DFT results

1. SnSi3 in Pm, no. 6, constrained to the GeSi3 lattice: GGA-PBEsol (remark: without LO-TO splitting) ω_max(Γ) 551 cm^-1